crystal & space group & system & method & remark & result \\
\hline
monoclinic HfO$_2$ & #14 & Hf-site Si complexed with Hf-site Sc (Si$_{Hf}$–Sc$_{Hf}$), charge 0, spin 1/2, about C1 symmetry, nucleus: O with 1 Si at 1.83 Å and 2 Hf at 2.11 Å, 2.48 Å from the atom with the most spin & HSE06 hybrid DFT & a lower, rearranged state exists & ¹⁷O Fermi contact term -2.91 MHz; anisotropic ¹⁷O hyperfine coupling constant b (A∥ = a + 2b) -3.22 MHz; ¹⁷O NQCC -2.87 MHz; η$_{EFG}$ 0.81; site spin magnetisation (Voronoi-cell integration) 0.016 electrons; site-projected net spin of p character (PAW sphere) 0.014 electrons \\
θ-Al$_2$O$_3$ & #12 & Al-site Hf (Hf$_{Al}$), charge 0, spin 1/2, on the Al site with 6 O at a mean 1.93 Å, about Cs symmetry, nucleus: O with 3 Al at 1.75 to 1.88 Å, 3.43 Å from the atom with the most spin & r²SCAN on HSE06 geometries & in a test radical the isotropic part was over 25% off the all-electron value & ¹⁷O Fermi contact term -31.2 MHz; anisotropic ¹⁷O hyperfine coupling constant b (A∥ = a + 2b) -2.98 MHz \\
MgO & Fm-3m & F on O's site next to Sc on Mg's site, charge +1, spin 1/2, about C2v symmetry, nucleus: O with 5 Mg at 2.04 to 2.12 Å and 1 Sc at 2.16 Å, 2.16 Å from the atom with the most spin & r²SCAN on HSE06 geometries & in a test radical the isotropic part was over 25% off the all-electron value & ¹⁷O Fermi contact term -3.31 MHz; anisotropic ¹⁷O hyperfine coupling constant b (A∥ = a + 2b) -4.45 MHz \\
hexagonal La$_2$O$_3$ & #164 & missing O atom complexed with La-site Zr (V$_{O}$–Zr$_{La}$), charge -2, spin 3/2, on the O site with 4 La at a mean 2.39 Å, about C3v symmetry, nucleus: O with 1 Zr at 2.06 Å and 3 La at 2.41 to 2.61 Å, 2.61 Å from the atom with the most spin, mean of 3 alike & DD-PBE0 on HSE06 geometries & - & ¹⁷O Fermi contact term -1.61 MHz; anisotropic ¹⁷O hyperfine coupling constant b (A∥ = a + 2b) 1.24 MHz; ¹⁷O NQCC -1.28 MHz; site spin magnetisation (Voronoi-cell integration) 0.113 electrons \\
monoclinic ZrO2 & P21/c & Sr on Zr's site next to a vacancy of O, charge +1, spin 1/2, on the O site with 3 Zr at a mean 2.09 Å, about C1 symmetry, nucleus: O with 4 Zr at 2.17 to 2.27 Å, 2.82 Å from the atom with the most spin & DD-PBE0 on HSE06 geometries & this charge is never the stable one & ¹⁷O Fermi contact term -3.91 MHz; anisotropic ¹⁷O hyperfine coupling constant b (A∥ = a + 2b) -3.69 MHz; ¹⁷O NQCC -0.87 MHz; site spin magnetisation (Voronoi-cell integration) 0.020 electrons \\
low quartz (SiO$_2$) & - & Si-site Sn complexed with O-site S (Sn$_{Si}$–S$_{O}$), charge +1, spin 1/2, about C1 symmetry, nucleus: O with 2 Si at 1.62 Å, 3.3 Å from the atom with the most spin & HSE06 hybrid DFT & - & ¹⁷O Fermi contact term -6.07 MHz; anisotropic ¹⁷O hyperfine coupling constant b (A∥ = a + 2b) -2.09 MHz; ¹⁷O NQCC -5.20 MHz; η$_{EFG}$ 0.39; site spin magnetisation (Voronoi-cell integration) 0.015 electrons; s-projected spin magnetization within the atom's PAW sphere 0.001 electrons \\